First-principles data

harmonic transition-state theory on r2SCAN+rVV10//rev-vdW-DF2 run on the reaction CH2NH2* → CH2* + NH2* on W(110) (remark: the same calculation in rev-vdW-DF2 missed its lab check on barriers) finished: log10 of the forward rate constant in s⁻¹ (200 °C) = 6.0, log10 of the forward rate constant in s⁻¹ (300 °C) = 7.3, log10 of the forward rate constant in s⁻¹ (400 °C) = 8.3, log10 of the backward rate constant in s⁻¹ (300 °C, per site at unit coverages) = -4.2
PBEsol (partly with r2SCAN force constants) + T-matrix and Boltzmann transport run on C (space group Fd-3m), Zn on C's site, charge +1, 3 unpaired electrons, no free-carrier scattering, 1e20 defects/cm³ (remark: the same calculation in r2SCAN missed its lab check on dopants that give free carriers; leaves out scattering by the defect's spin or reorientation; from a small supercell, whose images affect the defect strongly) finished: mean phonon-defect scattering rate from the force-constant change alone (4 THz) = 0.27 ns⁻¹, mean phonon-defect scattering rate from the force-constant change alone (6 THz) = 1.5 ns⁻¹, mean phonon-defect scattering rate from the force-constant change alone (8 THz) = 5.6 ns⁻¹, mean phonon-defect scattering rate from the force-constant change alone (12 THz) = 110 ns⁻¹, mean phonon-defect scattering rate from the force-constant change alone (16 THz) = 140 ns⁻¹, mean phonon-defect scattering rate from the force-constant change alone (24 THz) = 86 ns⁻¹